crystal & symmetry & system & method & remark & result \\
\hline
InAl₅AsSb₅ & P3m1, trigonal & +1.5% equibiaxial strain in (11-20) & PET-MAD-S 1.6 (machine-learned potential) & - & energy difference ΔE with respect to the unstrained lattice 4.096 meV/atom; average in-plane stress (tensile positive) 1.483 GPa \\
β-PdCu & - & - & WC & - & density of states within about 0.2 eV of the Fermi energy 0.965 states/eV per atom; Fermi velocity averaged over the Fermi surface 3.178 10⁵ m/s \\
ordered Sn₀.₁₂₅Si₀.₈₇₅ & P-4m2, tetragonal & (001) plane strained biaxially by +1%, remaining dimensions unchanged & r2SCAN meta-GGA & - & mean nearest-neighbour (NN) spacing 2.411 Å; shortest Sn nearest-neighbour distance 2.557 Å; largest Sn–ligand distance in the first coordination shell 2.557 Å \\
YGe2 & P6/mmm & on the lattice of YSi2 & r2SCAN meta-GGA & - & mean nearest-neighbour (NN) spacing 2.596 Å; average of the 3 shortest interatomic distances from the Ge site 2.351 Å \\
Cd₃HgZn₂Te₆ & P3m1, trigonal & - & r2SCAN meta-GGA & - & harmonic mean of the directional hole effective masses 0.193 m0 \\
SrCdO₂ & R-3m, rhombohedral & - & DFT (PBEsol) & - & calculated bandgap 1.69 eV \\
ordered Mg₀.₄Zn₀.₆O & R3m, rhombohedral & - & DFT (PBEsol) & - & C13 86.13 GPa; C33 222.7 GPa; C44 35.61 GPa; Poisson's ratio (Voigt–Reuss–Hill average) 0.358; polycrystalline longitudinal elastic wave velocity v_l 6.449 km s⁻¹; speed of sound (shear waves, polycrystal) 3.032 km s⁻¹ \\
La₂Rh₂Ag & P2/m, monoclinic & - & r2SCAN meta-GGA & without LO-TO splitting & highest phonon wavenumber at q = 0 (without LO–TO splitting) 163 cm-1 \\
HfWNb₂C₄ & Pmmm, orthorhombic & - & r2SCAN meta-GGA & - & formation energy per atom -0.60 eV/atom \\
BaBe₂As₂ & I4/mmm, tetragonal & keeping the BaBe₂P₂ lattice & HSE12 & - & calculated bandgap 0.71 eV \\
Mg4Pt3AuGa2 & C2 & +3% biaxial strain in the (001) plane & HSE12s & - & cell volume per atom 18.4 A^3/atom \\
Cd₄Hg₂S₃Te₂Se & Cm, monoclinic & - & DFT-LDA & - & calculated bandgap 0.00 eV \\
BaSnWO₆ & P312, trigonal & - & MACE-MPA-0 (machine-learned potential) & - & cell volume per atom 16.5 A^3/atom \\
Li₂TlAsI₆ & R-3, rhombohedral & uniaxial [0001] strain of -1% & r2SCAN+SOC & - & energy difference ΔE with respect to the unstrained lattice 0.144 meV/atom; uniaxial stress (tension positive) -0.123 GPa \\
In₂PbGeTe₂ & Cm, monoclinic & - & r2SCAN+rVV10 & - & cell volume per atom 34.4 A^3/atom \\
HfScPdAu₃ & Imm2, orthorhombic & - & DFT (PBEsol) & - & density of states within about 0.4 eV of the Fermi energy 0.340 states/eV per atom; G_H 60.22 GPa; Young's modulus (Voigt–Reuss–Hill average) 160.6 GPa; highest Γ-point phonon frequency of the simulation cell 236.1 cm-1; ΔE_mix vs. P4mm Sc₂PdAu₃ and P4mm Hf₂PdAu₃ -19.55 meV/atom; Poisson's ratio (Voigt–Reuss–Hill average) 0.334 \\
ScPd₂Ga & P4/mmm, tetragonal & - & HSE12 & - & K_0 134 GPa \\
MoWAu8 & Cmmm & - & PET-MAD-S 1.6 (machine-learned potential) & - & cell volume per atom 17.3 A^3/atom \\
TaW₃Mo₄ & Pmmm, orthorhombic & -1.5% equibiaxial strain in (100) & r2SCAN meta-GGA & - & density of states within about 0.2 eV of the Fermi energy 0.466 states/eV per atom; average in-plane stress (tensile positive) -9.197 GPa \\
HfAgZn & P-6m2, hexagonal & - & SevenNet-0 (machine-learned potential) & - & cell volume per atom 18.2 A^3/atom \\
GaAlNP & P-4m2, tetragonal & - & PET-OMat-S (machine-learned potential) & - & minimum optical phonon frequency ω_min at the Γ point (imaginary modes negative) 91.57 cm-1 \\
V₂CoSi₂ & Immm, orthorhombic & - & HSE06 hybrid DFT & - & density of states within about 0.2 eV of the Fermi energy 0.469 states/eV per atom \\
In2Ga2NAs3 & R3m & - & DFT-LDA & - & density of states within about 0.2 eV of the Fermi energy 0.141 states/eV per atom \\
arsenopyrite-type RuSbS & - & - & DD-r2SCANH & - & calculated bandgap 1.34 eV \\
GaAl₃N₃As & Amm2, orthorhombic & keeping the GaAl₃N₃P lattice & r2SCAN meta-GGA & - & mean nearest-neighbour (NN) spacing 1.981 Å; average of the 4 shortest interatomic distances from the As site 2.245 Å \\
InAl₃BP₅ & R3m, rhombohedral & - & DFT (PBEsol) & - & cell volume per atom 19.6 A^3/atom \\
Ga4AlP2BiSb2 & Cm & - & PET-MAD-S 1.6 (machine-learned potential) & - & K_0 57 GPa \\
Mn₂PtGe & P4/mmm, tetragonal & uniaxial [100] strain of -1.2% & r2SCAN meta-GGA & - & minimum optical phonon frequency ω_min at the Γ point (imaginary modes negative) 100.8 cm-1 \\
AlCrO₂Cl₂ & Pmm2, orthorhombic & - & HSE06+BSE & - & ground-state direct-exciton binding energy 2.631 eV; photon energy of the first optically allowed exciton resonance 3.291 eV \\
ZrTe₂S₆ & C2/m, monoclinic & -1% equibiaxial strain in (001) & TASK & - & calculated E_g^dir 1.515 eV \\
CsLiTeBr₄Cl₂ & C2, monoclinic & - & G0W0+BSE & - & ground-state direct-exciton binding energy 1.284 eV; photon energy of the first optically allowed exciton resonance 3.655 eV; refractive index at 589 nm including excitonic effects 1.993 \\
Mg₃Ca & Fm-3m, cubic & - & rSCAN & - & density of states within about 0.2 eV of the Fermi energy 0.536 states/eV per atom; Fermi velocity averaged over the Fermi surface 6.753 10⁵ m/s \\